{"compound": "SnGe₄Si₇", "space_group": "P3m1", "method": "HSE06", "calculated largest Eg near the Fermi energy [eV]": 0.356, "calculated energy separation between the highest filled and lowest empty states [eV]": 0.356}
{"compound": "Co₄Pd₈Ni₃Pt", "space_group": "R3m", "method": "EAM (force field)", "bulk modulus K [GPa]": 181}
{"compound": "La3Au8Al3", "space_group": "P-1", "method": "HISS", "average DOS within approximately ±0.4 eV of the Fermi level [states/eV per atom]": 0.400}
{"compound": "HfAgGe₂", "space_group": "P4/nmm", "method": "HSE06", "average DOS within approximately ±0.2 eV of the Fermi level [states/eV per atom]": 0.339}
{"compound": "Hf₃S₄Se₂", "space_group": "P31m", "system": "2D sheet, layer count 2", "method": "HSEsol", "remark": "doubtful", "ionization potential (IP) [eV]": 6.5}
{"compound": "Hf₁₀Ga₆C", "space_group": "P3̄1m", "system": "Gaᵢ⁰, 34-atom simulation cell, with respect to the elemental phases", "method": "r2SCAN", "E_form [eV]": 0.7}
{"compound": "Sc₆ZnTe₂", "space_group": "P6̄2m", "system": "Ti_Sc (12-fold site), 1 of 18 replaced", "method": "r²SCAN+SOC", "average DOS within approximately ±0.4 eV of the Fermi level [states/eV per atom]": 1.017}
{"compound": "RbAu2PSe4", "space_group": "I222", "system": "(010) surface, 12.0 Å film", "method": "PET-MAD-S 1.6 (machine-learned potential)", "γ_surf [J/m2]": 0.1}
{"compound": "RuSn", "space_group": "Pm-3m", "system": "(110) surface, 18.1 Å film", "method": "PBEsol", "γ_surf [J/m2]": 1.2}
{"compound": "V₃Mo₃Sb₂", "space_group": "R32", "system": "(101̄0) slab, thickness t = 8.1 Å", "method": "HSE06", "calculated bandgap [eV]": 0.0}
{"compound": "Hf₃ZrS₇Se", "space_group": "P3m1", "system": "P_S (site 1 of 7), 1 of 28 replaced", "method": "r2SCAN", "remark": "doubtful: the moment doesn't fit the electron count, so bands are partly filled on this k-mesh", "cell spin magnetic moment [μ_B]": 0.750, "maximum local spin moment [μ_B]": 0.239}
{"compound": "Sb₂SSeTe", "space_group": "Pm", "method": "HSE06+D3", "calculated bandgap [eV]": 0.5}
{"compound": "CoSO4", "space_group": "Pnma", "system": "neutral Co-on-S antisite, 48-atom cell", "method": "r2SCAN", "remark": "not the ground state", "cell spin magnetic moment [μ_B]": 27, "maximum local spin moment [μ_B]": 2.763}
{"compound": "Ba₃Zn₄Ge₂", "space_group": "C2/m", "system": "(010) slab, thickness t = 6.6 Å", "method": "HSE06", "average DOS within approximately ±0.2 eV of the Fermi level [states/eV per atom]": 0.419}
{"compound": "Mg₃IrCu₂", "space_group": "P3̄m1", "system": "(101̄0) slab, thickness t = 3.8 Å", "method": "r²SCAN+SOC", "γ_surf [J/m2]": 1.2}
{"compound": "Cd2GeSe4", "space_group": "I-42m", "system": "neutral Se vacancy, 35-atom cell, from the pure elements", "method": "r2SCAN", "E_form [eV]": 2.0}
{"compound": "sodalite-type Cd₄Al₆O₁₂Te", "system": "Si_Al, 1 of 12 replaced", "method": "r2SCAN", "remark": "doubtful", "ΔE_sub [eV]": 1.5}
{"compound": "Cd2Hg5Te7", "space_group": "I-4m2", "system": "In substituting for Hg (site 1 of 3), 1 in 10", "method": "HSE06", "calculated energy separation between the highest filled and lowest empty states [eV]": 0.000}
{"compound": "HfCoIn5", "space_group": "P4/mmm", "system": "neutral Co vacancy, 28-atom cell", "method": "HISS", "average DOS within approximately ±0.4 eV of the Fermi level [states/eV per atom]": 0.345}
{"compound": "MgMnGe", "system": "(100)-oriented slab, approx. thickness 8 Å, In instead of the outermost Mg", "method": "LDA", "workfunction [eV]": 4.7}
{"compound": "CdZnTe₂", "space_group": "P3m1", "system": "substitutional vanadium on the Zn site, 1 of 9 replaced", "method": "EV93", "cell spin magnetic moment [μ_B]": 3.004, "maximum local spin moment [μ_B]": 2.573}
{"compound": "SrCaSi₄", "space_group": "I4̄m2", "system": "(100) slab, thickness t = 6.5 Å", "method": "r²SCAN+SOC", "average DOS within approximately ±0.2 eV of the Fermi level [states/eV per atom]": 0.407}
{"compound": "Cs2AgAuCl6", "space_group": "I4/mmm", "system": "I substituting for Cl (next to 1 Au), 1 in 18", "method": "B3LYP", "calculated largest Eg near the Fermi energy [eV]": 1.590, "calculated energy separation between the highest filled and lowest empty states [eV]": 1.508}
{"compound": "BaAg2Al2", "space_group": "P4/nmm", "method": "HSEsol", "average DOS within approximately ±0.2 eV of the Fermi level [states/eV per atom]": 0.553}
{"compound": "Pb₂CdSnSe₄", "space_group": "R3̄m", "system": "Pb_Sn⁰, 32-atom simulation cell, with respect to the elemental phases", "method": "LDA", "remark": "doubtful: it includes the strain energy of another functional's geometry", "E_form [eV]": -0.2}
{"compound": "Ba₄PdZn₃", "space_group": "Pmm2", "system": "In_Zn (site 3 of 3), 1 of 12 replaced", "method": "HSE06", "average DOS within approximately ±0.4 eV of the Fermi level [states/eV per atom]": 0.712}
{"compound": "WRu2Al", "space_group": "Fm-3m", "system": "(110) surface, 4.3 Å film", "method": "vdW-DF-cx", "workfunction [eV]": 4.9}
{"compound": "PtAuB₂", "space_group": "F222", "method": "MACE-MPA-0 (machine-learned potential)", "V/N [Å^3/atom]": 14}
{"compound": "Zr₃Ag₃S₈", "space_group": "R3̄m", "system": "Li_Ag (6-fold site), 1 of 6 replaced", "method": "r2SCAN", "ΔE_sub [eV]": -2.3}
{"compound": "HfTa2Ge2", "space_group": "P4/mbm", "method": "PET-MAD-S 1.6 (machine-learned potential)", "bulk modulus K [GPa]": 156}
{"compound": "MgCd₂SSe₂", "space_group": "P3m1", "system": "Te_Se (next to 3 Cd and 3 Mg), 1 of 18 replaced", "method": "r2SCAN", "ΔE_sub [eV]": 1.0}
{"compound": "SnGe₃", "space_group": "C2", "method": "r2SCAN", "average DOS within approximately ±0.4 eV of the Fermi level [states/eV per atom]": 0.038}